| formula | space group | theory | average electron effective mass [m_0] |
|---|---|---|---|
| Ac2SeSBr2 | P-4m2, tetragonal | r²SCAN+D3(BJ) | 0.57 |
| ordered Mg0.2Cd0.8Se | R3m, rhombohedral | vdW-DF-cx | 0.08 |
| Cs2K2ZnAs2 | R-3m, rhombohedral | DFT (r2SCAN) | 0.28 |
| CaZn3SeTe3 | R3m, rhombohedral | DFT (r2SCAN) | 0.14 |